When Ar trapped at a vacancy of N in Ti2N (space group P42/mnm) is calculated with r²SCAN+rVV10 on rescaled r²SCAN geometries (remark: not checked against measurements), the log10 of the vacancy-to-host-atom ratio at which half of the argon is trapped at 100 °C is -14.5, the log10 of the vacancy-to-host-atom ratio at which half of the argon is trapped at 400 °C is -7.9 and the log10 of the vacancy-to-host-atom ratio at which half of the argon is trapped at 800 °C is -4.8.